Simulation summary

crystal, system, theory, remark, "log k (base 10, k in s⁻¹) for the surface reaction from the adsorbed state at 250 °C"
a-Si3N4 with an areal density of 4.3 per nm² for NH2 and 4.3 per nm² for NH, "reaction N-H* + Ru(EtCp)(NC4H4) → N-Ru(NC4H4)* + EtCpH (Ru(EtCp)(NC4H4) = (ethylcyclopentadienyl)(pyrrolyl)ruthenium), 1.16 nm² periodic slab, gas held at 10 Pa", transition-state theory on ωB97M-V//r2SCAN+rVV10, r2SCAN+rVV10 missed its lab check on sticking probabilities; its edge-sharing tetrahedra may be unusually reactive; one patch of a glass that a learned potential made; the slab has a lower form; with estimated vibrations, -11.3
"methylated amorphous SiO2 (a model of SiOCH), with 2.8 Si-CH3 and 1.4 OH per nm²", "reaction Ru(tmm)(CO)3 → Ru(tmm)(CO)2* + CO (Ru(tmm)(CO)3 = tricarbonyl(trimethylenemethane)ruthenium) at a full inhibitor layer of pivalic acid (bound by tBuCOOH + OH* → C5H9O2* + H2O; 0.7 per nm²), 1.45 nm² cell, gas at 10 Pa", transition-state theory on ωB97M-V//r2SCAN+rVV10, "not checked against measurements; a spectator ligand has slipped on or left its metal; from a constrained structure, not a true saddle; one patch of a glass that a learned potential made; the constraint may raise the top; the slab may have a lower form; the true top may be higher; with estimated vibrations", -6.7